DFT results

Within PET-MAD-S 1.6 (machine-learned potential), ordered Ba₀.₇₅Ca₀.₂₅Se (Cmmm, no. 65) is found to have a bulk modulus of 42 GPa. Fe₆Cr₂V (Immm, no. 71) was studied in MACE-MPA-0 (machine-learned potential), where its bulk modulus equals 174 GPa. Within PET-MAD-S 1.6 (machine-learned potential), Cs5HF4 (I4/m) is found to have a bulk modulus of 20 GPa. AlGaPtSc (Cmc2₁, no. 36) was studied in MACE-MPA-0 (machine-learned potential), where its bulk modulus equals 113 GPa. Within GGA-PBEsol, NiLa₂Sb (Pnma, no. 62) is found to have a bulk modulus of 61 GPa. CdPb₃SeTe₃ (Amm2, no. 38) was studied in PET-OMat-S (machine-learned potential), where its bulk modulus equals 35 GPa. Within GGA-PBEsol, Al₃Co₂Si (Fd-3m, no. 227) is found to have a bulk modulus of 162 GPa. Within GGA-PBEsol, Sn₂AgAs₃ (Cc, no. 9) is found to have a bulk modulus of 57 GPa. Within GGA-PBEsol, InZnY₂ (P4/mmm, no. 123) is found to have a bulk modulus of 67 GPa. Within GGA-PBEsol, Pd2NiSn4 (R-3m) is found to have a bulk modulus of 109 GPa. AlIn₂Sc₅ (I4/mmm, no. 139) was studied in GGA-PBEsol, where its bulk modulus equals 70 GPa. Within GGA-PBEsol, AlFeCu₂O₄ (P-3m1, no. 164) (remark: doubtful) is found to have a bulk modulus of 191 GPa.